{"formula": "YRu2Si2", "sg": "I4/mmm, No. 139", "xc": "PBEsol, quasi-harmonic to first order", "(∂P/∂T)_V at 300 K from PBEsol [MPa/K]": 3.27, "coefficient of linear thermal expansion parallel to the a axis at 300 K calculated with PBEsol [10⁻⁶/K]": 5.2, "PBEsol thermal expansion coefficient of lattice parameter b at T = 300 K [10⁻⁶/K]": 5.2, "PBEsol thermal expansion coefficient of lattice parameter c at T = 300 K [10⁻⁶/K]": 9.9}